Task: estimate the r²SCAN result for the (001) surface of rutile HfO2 (space group P42/mnm) (9.6 Å film).
Answer: surface energy 1.9 J m-2

Task: estimate the GGA-PBEsol result for a (101) slab of TlNi<sub>2</sub>S<sub>2</sub> (about 7 Å thick, with O for the outermost S).
Answer: total magnetic moment per atom 0.1 μB per atom